Calculated properties

defect chalcopyrite CdGa2Se4 [I-4] (+0.75% biaxial strain in the (110) plane) was studied in DFT (PBE), where its hole mass (harmonic mean over directions) equals 0.331 m_e, its energy relative to the unstrained cell equals 0.477 meV/atom and its mean in-plane stress, positive in tension equals 0.495 GPa.
Within RPBE, AuCuIn [P3m1] is found to have a computed band gap of 0.0 eV.